{"compound": "amorphous SiO2 with 4.1 OH per nm²", "system": "reaction O-H* + Mo(C6H6)2 → O-Mo(C6H6)(C6H6·H)* at a full inhibitor layer of acetic acid (bound by AcOH + OH* → C2H3O2* + H2O; 3.4 per nm²), 1.45 nm² cell, gas at 10 Pa", "method": "transition-state theory on HSE06-D3(BJ)//r²SCAN+rVV10", "remark": "not checked against measurements; a structure isn't fully relaxed; one patch of a glass that a learned potential made; the product can fall back, so it assumes a further step that takes 1 s; the slab has a lower form; with estimated vibrations", "log10 of the site-normalised net rate (s⁻¹) at 150 °C, parallel reactions not considered": -32.4, "log10 of the site-normalised net rate (s⁻¹) at 250 °C, parallel reactions not considered": -28.9, "log10 of the site-normalised net rate (s⁻¹) at 350 °C, parallel reactions not considered": -26.5}